Computed values

Calculations on alpha-LiAlO2 (-1.5% strain along the [0001] axis, no transverse cell relaxation) with RPBE yield an energy difference ΔE with respect to the unstrained lattice of 1.480 meV per atom and a σ (uniaxial, tension positive) of -3.749 GPa.
With MACE-MPA-0 (machine-learned potential), we obtain for E-phase TiNiSi (-1.5% [010] uniaxial strain) an energy difference ΔE with respect to the unstrained lattice of 1.406 meV per atom and a σ (uniaxial, tension positive) of -2.214 GPa.
With PET-OMAD-S (machine-learned potential), we obtain for trigonal ordered HgSe0.5Te0.5 in P3m1 (-1.2% [11-20] uniaxial strain) an energy difference ΔE with respect to the unstrained lattice of 0.445 meV per atom and a σ (uniaxial, tension positive) of -0.402 GPa.
With MACE-MPA-0 (machine-learned potential), we obtain for CoFe in Cmm2 (+1.5% biaxial strain in the (010) plane) an energy difference ΔE with respect to the unstrained lattice of 6.174 meV per atom and a mean in-plane stress (negative in compression) of 5.495 GPa.
With PBEsol, we obtain for cubic SrTiO3 (+3% [001] uniaxial strain) an energy difference ΔE with respect to the unstrained lattice of 8.871 meV per atom and a σ (uniaxial, tension positive) of 7.892 GPa.
With CHGNet 0.3.0 (machine-learned potential), we obtain for tetragonal B3Al2Sb5 in I-4m2 (-1% (001) biaxial strain) (remark: doubtful: it relaxed to a cell whose proportions differ from the given one's by over 8%) an energy difference ΔE with respect to the unstrained lattice of 0.468 meV per atom and a mean in-plane stress (negative in compression) of -0.370 GPa.
With PBE, we obtain for tetragonal Zr2TiSiO8 in I-4m2 (+2% (001) biaxial strain) an energy difference ΔE with respect to the unstrained lattice of 8.599 meV per atom and a mean in-plane stress (negative in compression) of 5.865 GPa.
Calculations on tetragonal CuIn3As2Se2 in P-4m2 (-3% [110] uniaxial strain) with PET-MAD-S 1.6 (machine-learned potential) yield an energy difference ΔE with respect to the unstrained lattice of 3.103 meV per atom and a σ (uniaxial, tension positive) of -1.179 GPa.
With GFN1-xTB (tight binding), we obtain for orthorhombic ScTi3C4 in Cmmm ((010) in-plane biaxial strain of +3%, no out-of-plane cell relaxation) an energy difference ΔE with respect to the unstrained lattice of 26.79 meV per atom and a mean in-plane stress (negative in compression) of 13.06 GPa.
Calculations on hexagonal CoAg in P-6m2 (-2% (11-20) biaxial strain) with PBEsol (remark: doubtful) yield an energy difference ΔE with respect to the unstrained lattice of 8.554 meV per atom.
Calculations on W ((001) in-plane biaxial strain of -4.5%, no out-of-plane cell relaxation) with EAM (force field) yield an energy difference ΔE with respect to the unstrained lattice of 158.8 meV per atom and a mean in-plane stress (negative in compression) of -38.48 GPa.
With MACE-MPA-0 (machine-learned potential), we obtain for tetragonal Y4Pd4AlBi in P4/m (-3% [100] uniaxial strain) an energy difference ΔE with respect to the unstrained lattice of 3.272 meV per atom and a σ (uniaxial, tension positive) of -1.532 GPa.